Computed values

formula  space group  system  theory  remark  result
ZrSiO4  I41/amd  F on O's site next to a vacancy of Si, in its lowest form at each charge  DD-r²SCAN  not checked against measurements  ε(3-/0) − Ev 3.33 eV; pressure coefficient of ε(0/-3) − EV 14 meV/GPa; pressure coefficient of the (0/-3) transition level relative to the conduction band, as depth below the CBM 13 meV/GPa
Ru(0001), with a quarter layer of O in hcp hollows (2×2)  -  Cl atom (bonded to Ta; one of 2 alike) of intact adsorbed TaCl5, coverage 0.99 per nm²  r²SCAN ΔSCF on r²SCAN+rVV10 geometries  not checked against measurements  ΔEB(Cl 2p3/2) + Φ(adsorbate-free surface), relative to the average over 5 Cl bonded to Ta in gaseous TaCl5 -2.86 eV; initial-state part of the Cl 2p3/2 shift (relative to Cl bonded to Ta in gaseous TaCl5, a mean over 5 such atoms, after adding the adsorbate-free surface's work function) -0.83 eV; final-state (screening) part of the Cl 2p3/2 shift (relative to Cl bonded to Ta in gaseous TaCl5, a mean over 5 such atoms, after adding the adsorbate-free surface's work function) -2.03 eV